## GeSi2 in P-3m1, -2% biaxial strain in the (0001) plane
DFT-LDA results
lowest optical phonon at the zone centre (negative if imaginary): 74.01 cm⁻¹

## orthorhombic Ba<sub>3</sub>HfZr<sub>2</sub>O<sub>9</sub> in Cmmm
r2SCAN meta-GGA results
remark: doubtful: it includes the strain energy of another functional's geometry
energy of formation: -3.68 eV per atom

## cubic YP in Fm-3m
r2SCAN meta-GGA results
bulk modulus: 90 GPa

## trigonal SnCd<sub>5</sub>O<sub>6</sub> in P31m
MACE-MPA-0 (machine-learned potential) results
lowest optical phonon at the zone centre (negative if imaginary): 52.61 cm⁻¹

## CsCl-type TiCu, initialized in the P4/mmm phase
AM05 results
remark: doubtful: it includes the strain energy of another functional's geometry
energy relative to the P3m1 structure: -130.2 meV/atom

## triclinic Zn<sub>4</sub>Si<sub>3</sub>GeN<sub>8</sub> in P1
r2SCAN meta-GGA results
volume: 10.6 Å³ per atom

## Pt2Ni2GeSi3 in Pm, +1.6% biaxial strain in the (100) plane
DFT-LDA results
density of states within about 0.2 eV of the Fermi level: 0.375 states/eV per atom

## orthorhombic Ca<sub>2</sub>ZrTiO<sub>6</sub> in Pmm2
HSE06 hybrid DFT results
calculated band gap: 4.62 eV

## trigonal In<sub>3</sub>Ga<sub>5</sub>Se<sub>6</sub>S<sub>2</sub> in P3m1, (0001) plane strained biaxially by +1%
r²SCAN+D3(BJ) results
lattice constant a: 3.846 Å
lattice constant c: 32.41 Å
density: 4.924 g/cm³
mean distance to the nearest neighbour: 2.500 Å
shortest distance from In to its first shell of neighbours: 2.514 Å
longest distance from In to its first shell of neighbours: 2.783 Å

## orthorhombic TaWNb in Amm2
MACE-MPA-0 (machine-learned potential) results
energy of formation: -0.05 eV per atom

## L12 LuAl<sub>3</sub>
r2SCAN meta-GGA results
volume: 18.0 Å³ per atom

## quartz (SiO<sub>2</sub>) in P3<sub>2</sub>21
r²SCAN+D3(BJ) results
energy relative to the P6322 structure: -28.06 meV/atom

## rhombohedral Cd<sub>4</sub>ZnSe<sub>4</sub>Te in R3m
Stillinger-Weber (force field) results
remark: without LO-TO splitting
top optical phonon: 305 cm⁻¹

## monoclinic Ga<sub>2</sub>PAs in Cm
DFT (PBE) results
shear modulus (Hill average): 45.82 GPa
Young's modulus (Hill average): 112.4 GPa
Poisson's ratio (Hill average): 0.227
Vickers hardness (empirical estimate): 6.918 GPa
longitudinal speed of sound in a polycrystal: 5.318 km/s

## tetragonal Sr<sub>2</sub>FeTaO<sub>6</sub> in P4/mmm, sheared by +6.75% between the [100] and [001] axes
DFT (PBEsol) results
net moment: 0.35 μB per atom

## orthorhombic In<sub>2</sub>SeS in Pmn2<sub>1</sub>
GW (G₀W₀@PBEsol) results
calculated band gap: 1.14 eV

## tetragonal FeCo<sub>2</sub>CSn in P4/mmm, (001) plane strained biaxially by +1.5%
DFT (PBE) results
volume: 11.7 Å³ per atom

## hexagonal CoPd in P-6m2, +2.4% uniaxial deformation along [11-20]
RPBE results
density of states within about 0.2 eV of the Fermi level: 1.006 states/eV per atom
mean Fermi velocity: 3.336 10⁵ m/s
spin polarisation near the Fermi level: -73.37 %
largest spin moment on one atom: 1.969 μB
measured: unstrained CoPd (phase not stated): ordered moment 2 μB (for Co, neutron diffraction)

## orthorhombic Ga<sub>3</sub>PAs<sub>2</sub> in Pmm2, (100) plane strained biaxially by +3%
PBEsol+D3(BJ) results
calculated smallest direct gap: 0.288 eV

## cubic Hf<sub>3</sub>TiN<sub>4</sub> in Pm-3m, uniaxial [111] strain of +1.5%, laterally clamped
r2SCAN meta-GGA results
density of states within about 0.2 eV of the Fermi level: 0.382 states/eV per atom
uniaxial stress, positive in tension: 6.822 GPa

## rhombohedral PbMg<sub>3</sub>S<sub>4</sub> in R3m, pressurized to 4 GPa
DFT (PBE) results
change in volume: -7.060 %

## trigonal Mo<sub>2</sub>SeTe<sub>3</sub> in P3m1
DFT (PBE) results
hole mass (harmonic mean over directions): 1.344 m_e

## tetragonal Al<sub>3</sub>P<sub>2</sub>As in I-4m2
r2SCAN meta-GGA results
volume: 21.2 Å³ per atom

## KInHf2O6 in P4/mmm, at 5 GPa
rSCAN results
calculated band gap: 0.56 eV

## orthorhombic PbSiGe<sub>2</sub> in Pmm2
DFT-LDA results
remark: doubtful
density of states within about 0.2 eV of the Fermi level: 0.071 states/eV per atom

## orthorhombic WSb<sub>2</sub> in Pnnm
LAK results
density of states within about 0.4 eV of the Fermi level: 0.633 states/eV per atom

## orthorhombic In<sub>2</sub>GaSb<sub>3</sub> in Imm2, +1.6% uniaxial deformation along [010]
DFT (PBEsol) results
lattice constant a: 4.500 Å
lattice constant b: 13.72 Å
lattice constant c: 6.316 Å
density: 5.660 g/cm³
mean distance to the nearest neighbour: 2.711 Å
shortest distance from Sb to its first shell of neighbours: 2.660 Å

## monoclinic Ni<sub>3</sub>Sn<sub>3</sub>Sb in Cm, (100) plane strained biaxially by +1%
DFT (PBE) results
density of states within about 0.2 eV of the Fermi level: 0.463 states/eV per atom
energy relative to the unstrained cell: 1.686 meV/atom
mean in-plane stress, positive in tension: 1.509 GPa

## cubic CaTi<sub>2</sub>GeO<sub>6</sub> in Fm-3m, pressurized to 9 GPa
DFT (PBEsol) results
remark: without LO-TO splitting
top optical phonon: 941 cm⁻¹

## orthorhombic W<sub>2</sub>MoSi<sub>6</sub> in C222, -0.5% uniaxial deformation along [001]
optB88-vdW results
energy relative to the unstrained cell: 0.338 meV/atom
uniaxial stress, positive in tension: -1.579 GPa

## trigonal LaFe<sub>2</sub>As<sub>2</sub> in P3<sub>2</sub>21
DFT (PBE) results
lattice constant a: 6.826 Å
lattice constant c: 6.910 Å

## hexagonal Ba<sub>2</sub>H<sub>3</sub>NO<sub>6</sub> in P-62m, in the Sr<sub>2</sub>H<sub>3</sub>NO<sub>6</sub> lattice
DFT (PBEsol) results
calculated smallest direct gap: 1.770 eV